interstitial hydrogen in amorphous indium gallium zinc oxide (In:Ga:Zn = 1:3:6), charge -1, as a hydroxyl whose O is bonded to Zn at 1.97 Å, Zn at 2.18 Å, In at 2.20 Å, with the next O 2.25 Å from H | DFT-r2SCAN (remark: a learned potential made the glass; this method's wavenumbers just missed their lab check) | O-H stretching mode frequency (harmonic): 3609 cm⁻¹ | R_O-H: 0.974 Å | H Bader charge: 0.59 e
Pt(111), with a quarter layer of O in fcc hollows (2×2), reaction Ru(dmbd)(CO)3 → C9H9O3Ru* + H* (dissociative adsorption; dmbd = 2,3-dimethylbutadiene), 1.07 nm² cell | rev-vdW-DF2//r²SCAN+rVV10 (remark: not checked against measurements; its electronic state is in doubt) | reaction energy relative to the separated reactants: -0.15 eV | energy of reaction from isolated reactants to product, at the best site identified: -1.15 eV
GaAs [F-43m], substitutional Tl on the Ga site at the (111) extrinsic stacking fault, charge 0 | r²SCAN (VASP) | Bader charge on Tl at the site closest to the fault plane: 0.4 e | closest thallium–arsenic contact at the position nearest the plane of the fault: 2.632 Å | Tl off-site displacement (site nearest the fault plane): 0.00 Å | thallium Bader net charge away from the fault (bulk-like site): 0.4 e | d_min(Tl–As) far from the fault: 2.635 Å | off-center displacement of Tl far from the fault: 0.00 Å
Mo substituting for Al at the Σ5 (310)[001] symmetric tilt grain boundary in RuAl with the CsCl structure, one solute atom per 0.84 nm² | DFT-r2SCAN (remark: not checked against measurements) | E_seg at the most stable segregation site, relative to a substitutional site in bulk RuAl (negative if bound): 0.42 eV